wurtzite gallium nitride (space group P6_3mc), Be_Ga-Mn_Ga, charge -1, spin 2, about Cs symmetry, nucleus: Be with 4 N at 1.82 to 1.83 Å, part of the defect, 3.13 Å from the atom with the most spin by HSE06 => isotropic ⁹Be hyperfine coupling a -0.87 MHz, axial ⁹Be hyperfine coupling b (A∥ = a + 2b) -0.35 MHz, quadrupole coupling eQVzz/h of ⁹Be 0.11 MHz, net spin on the atom (in its Voronoi cell) 0.012 electrons, net s spin on the atom (in its PAW sphere) 0.002 electrons, net p spin on the atom (in its PAW sphere) 0.007 electrons
beta-gallium(III) oxide, Be_Ga-Be_Ga, charge -1, spin 1/2, on the Ga site with 4 O at a mean 1.84 Å and the Ga site with 4 O at a mean 1.84 Å, about Cs symmetry, nucleus: Be with 4 O at 1.64 to 1.81 Å, part of the defect, 1.81 Å from the atom with the most spin, mean of 2 alike by HSE06 => isotropic ⁹Be hyperfine coupling a 3.14 MHz, axial ⁹Be hyperfine coupling b (A∥ = a + 2b) -1.22 MHz, quadrupole coupling eQVzz/h of ⁹Be 0.81 MHz, field-gradient asymmetry η 0.50, net spin on the atom (in its Voronoi cell) -0.008 electrons, net s spin on the atom (in its PAW sphere) -0.002 electrons
carbon (space group Fd-3m), Be_C-Ge_C, charge -1, spin 1/2, about C3v symmetry, nucleus: Be with 3 C at 1.61 Å and 1 Ge at 1.88 Å, part of the defect, 1.88 Å from the atom with the most spin by PBEsol on HSE06 geometries => isotropic ⁹Be hyperfine coupling a -23.2 MHz, axial ⁹Be hyperfine coupling b (A∥ = a + 2b) -4.15 MHz, quadrupole coupling eQVzz/h of ⁹Be 1.79 MHz, net spin on the atom (in its Voronoi cell) 0.198 electrons